Compound	Space group	Case	Method	Adsorption energy of F in the RPA [eV]
marcasite CoN<sub>2</sub>	-	(101) surface, sites: 1	RPA, on RPBE's structures	0.33
Pt<sub>2</sub>Nb<sub>4</sub>N<sub>3</sub>	P-3m1, #164	(0001) surface, sites: 1	RPA, on RPBE's structures	0.58
Ti<sub>3</sub>Au<sub>2</sub>C<sub>2</sub>	R-3m, #166	(0001) surface, sites: 1	RPA, on RPBE's structures	0.35